First-principles data

crystal  theory  remark  migration barrier of the Ga interstitial or interstitialcy (along [-111]) [eV]  migration barrier of the Ga interstitial or interstitialcy (along [1-45]) [eV]
intergranular diffusion of Ga in fcc Al along the (321)[-111] symmetric tilt CSL boundary (Σ7)  DFT (PBEsol)  the same calculation in r2SCAN missed its lab check; may depend on the cell's width  0.78  0.78